{"compound": "B2 CdSr", "method": "r2SCAN+D3(BJ)", "mean density of states in a window of roughly ±0.2 eV centred on EF [states/eV per atom]": 0.687, "Fermi-surface average of vF [10⁵ m/s]": 6.313}
{"compound": "YB12", "space_group": "Fm-3m", "system": "(001) surface, 11.2 Å film", "method": "r²SCAN", "mean density of states in a window of roughly ±0.2 eV centred on EF [states/eV per atom]": 0.157}